Computed values

Crystal; Space group; System; Functional; Remark; Result
polar orthorhombic (Pca21) ZrO2 with Gd on 6.25% of the cation sites and compensating vacancies on 1.56% of the O sites; -; (111) film at -2% biaxial strain, one quasi-random Zr30Gd2O63 cell, single domain, axis 1 the long one and 3 along the polarization as counted from fluorite; r²SCAN; "not checked against measurements; the polar phase is strongly distorted"; "elastic tensor component C11 347 GPa; elastic tensor component C22 424 GPa; elastic tensor component C33 414 GPa; elastic tensor component C23 143 GPa; elastic tensor component C13 116 GPa; elastic tensor component C12 135 GPa"
ζ-niobia; -; P incorporated on the Nb sublattice (P(Nb)); DD-RSH-CAM; -; lowest stable net charge -2 e
Sn-alloyed anatase TiO2 with 5 Sn on the Ti sublattice per 8 formula units; -; SQS, no configurational averaging, zero-stress cell, space group: P2, axes: ideal anatase, a ≤ b, single domain, strain-clamped, 0 K; r2SCAN+rVV10 with PBEsol's Born charges and ε∞; this method missed its lab check; "minimum principal static relative permittivity 11.9; second-largest eigenvalue of the total (electronic + ionic) dielectric tensor 15.5; static dielectric constant ε_s (largest principal component) 17.5"
a single Ir adatom on bare TiC(100); -; -; RPBE; the same calculation in r2SCAN+rVV10 missed its lab check on barriers; hopping diffusion barrier E_hop along the lowest-barrier direction 0.312 eV
MeSO3H adsorbed on α-cristobalite SiO2(101) with 4.9 single silanols per nm²; -; non-dissociative adsorption, θ = 0.61 nm⁻²; ωB97M-V//r2SCAN+rVV10; the same calculation in r2SCAN+rVV10 missed its lab check; adsorption energy (negative if bound) -0.97 eV
gaseous Ta(NtBu)(NEtMe)3; -; name: (tert-butylimido)tris(ethylmethylamido)tantalum (TBTEMT); ωB97M-V without VV10//ωB97X-D3(BJ); not checked against measurements; electronic contribution to the mean static polarizability 36.2 Å³
Al7InN8; Cm; Hf incorporated on the In sublattice (Hf(In)), ordered alloy, μ(Hf) = -4.1 eV, μ(In) = 0 eV, with μ = 0 for each pure element; r2SCAN with HSE06 band edges; not checked against measurements; "energy of formation for net charge +1 with the electron chemical potential at the VBM -1.73 eV; energy of formation for net charge -1 with the electron chemical potential at the VBM 8.15 eV; defect formation energy at mid-gap 0.53 eV"
β-Si3N4(0001) with 6.0 NH2 and 6.0 NH per nm²; -; "band of the rock of CH3 bonded to Si (the 2nd highest in wavenumber of 3 such; one mode per cell) at the reacting site after the step N-H* + SiMe3Cl → N-SiMe2Cl* + CH4, 1.5 nm² cell"; r2SCAN+rVV10; "not checked against measurements; the product may have lower forms"; IR intensity per cell with the field normal to the surface 2.5 km/mol
gas-phase dissociative ionization e⁻ + MoCl4(OEt) → MoCl4 + OEt⁺ (rearranged) + 2 e⁻; -; -; ωB97M-V//ωB97X-D3(BJ); not checked against measurements; thermochemical onset at 0 K 8.44 eV
gas-phase ion-pair formation e⁻ + SiF3(OMe) → SiF3⁻ + OCH3⁺ (rearranged) + e⁻; -; -; CCSD(T)//ωB97X-D3(BJ); not checked against measurements; thermochemical onset at 0 K 10.24 eV
a-InGaZnO4 (cooling rate 3 K/ps); -; "O atom (bonded to 1 In, 1 Ga and 2 Zn; 3.38 Å from the defect) at interstitial H (charge -1; as a hydroxyl; nearest metals Ga at 2.4 Å, In at 2.6 Å, Ga at 2.7 Å, Ga at 2.9 Å and Zn at 3.1 Å)"; LAK on r2SCAN geometries; "such values missed their lab check; a learned potential made the glass; metals trap two of the electrons, and in HSE06 such forms are almost never as stable as charge +1"; ¹⁷O quadrupolar coupling constant C_Q 1.45 MHz
HCOOH at the mono-H-terminated Si(110) surface, one H per topmost Si; -; non-dissociative adsorption, θ = 0.80 nm⁻²; ωB97M-V//r2SCAN+rVV10; "not checked against measurements; at best metastable, as a reacted form is lower in r2SCAN+rVV10"; adsorption energy (negative if bound) -0.22 eV
non-crystalline In–Ga–Zn oxide with [In]:[Ga]:[Zn] = 1:3:2; -; "O atom (bonded to 1 In and 3 Zn; 2.85 Å from the defect) at an O vacancy (charge +2; the missing O was bonded to 1 In, 1 Ga and 1 Zn; nearest metals In at 2.4 Å, Zn at 2.4 Å, Ga at 3.2 Å, Ga at 3.3 Å and In at 3.4 Å)"; r²SCAN; "not checked against measurements; a learned potential made the glass; includes a lasting rearrangement of the glass; without the cell's charged background, about 0.2 eV higher per unit of positive charge; with the core hole its sign may differ"; "O 1s binding energy shift in the initial-state approximation, relative to the O mean in the pristine film -0.07 eV; ΔE_B(O 1s, initial state) with respect to the same site in the defect-free cell 0.20 eV"
Br atom loss from gaseous MgBr2 to form MgBr; -; -; CCSD(T)//ωB97X-D3(BJ); not checked against measurements; BDE(0 K) 4.10 eV
wurtzite zinc(II) oxide; -; Na incorporated on the Zn sublattice (Na(Zn)), charge-state-specific ground-state geometry; DD-r2SCAN; not checked against measurements; "min eig(P_ij), elastic dipole tensor, q = -1, E_F − E_VBM = 0 (positive for expansion) 4.3 eV; middle eigenvalue of the elastic dipole tensor, charge state -1, E_F at the valence band maximum (positive for lattice expansion) 4.5 eV; highest elastic dipole principal value for the defect with charge -1, Fermi level at the top of the valence band (expansion positive) 4.5 eV"
Ta; Im-3m; jump of one solute Co atom into a neighboring Ta vacancy, 2.86 Å jump with fractional vector 0.5, 0.5, 0.5; RPBE + a wind-force scattering model; "the same calculation in r2SCAN missed its lab check; its sign is often wrong in transition metals"; electron-wind coefficient K = Z*_wind ρ for current along the jump (negative for a push along the electron flow) 80 micro-ohm cm
the gas-phase dissociative electron attachment e⁻ + SnH(NH2)2 → SnH(NH2)⁻ + NH2; -; -; PBE0-D3(BJ)//ωB97X-D3(BJ); not checked against measurements; thermochemical onset at 0 K 1.03 eV
gas-phase ligand-transfer reaction between MoO2Cl2 and SiH3N(CH3)2 that yields MoO2(N(CH3)2)Cl and SiH3Cl; -; -; r2SCAN-D4//ωB97X-D3(BJ); not checked against measurements; ΔH_rxn at 298 K -32.7 kJ/mol
the gas-phase dissociative ionization e⁻ + CHF2CF2CH2F → CHF2CF2 + CH2F⁺ + 2 e⁻; -; parent molecule: 1,1,2,2,3-pentafluoropropane; PBE0-D3(BJ)//ωB97X-D3(BJ); -; thermochemical onset at 0 K 12.98 eV
gaseous RhI3; -; -; ωB97M-V//PBE0-D3(BJ); -; "singlet–triplet splitting, E_T − E_S 32.4 kJ/mol; energy of the quintet relative to the singlet 56.3 kJ/mol"
gaseous GaMe2(OSiH3); -; name: dimethyl(siloxo)gallium; ωB97M-V without VV10//ωB97X-D3(BJ); not checked against measurements; electronic contribution to the mean static polarizability 12.4 Å³
single adsorbed Cu atom on Cu(100) surface-alloyed with Au to 25% of the top layer; -; -; r2SCAN+rVV10; "not checked against measurements; the added element's arrangement is assumed"; "hopping diffusion barrier E_hop along the lowest-barrier direction 0.633 eV; surface exchange barrier 0.590 eV"
CH2CHCH2 on CH3C-precovered Ir(111) (3.7 CH3C/nm²); -; slab cell with a surface area of 1.61 nm²; r2SCAN+rVV10//rev-vdW-DF2; the same calculation in rev-vdW-DF2 missed its lab check on clean surfaces; formation energy relative to CH4(g) and H2(g) 2.06 eV
W monovacancy in a freestanding 2H-phase WTe2 monolayer; -; -; HSE; not checked against measurements; "formation enthalpy of the neutral defect with respect to bcc W 3.70 eV; defect formation energy in the neutral charge state, W-rich limit 3.70 eV; defect formation energy in the neutral charge state, Te-rich limit 3.31 eV"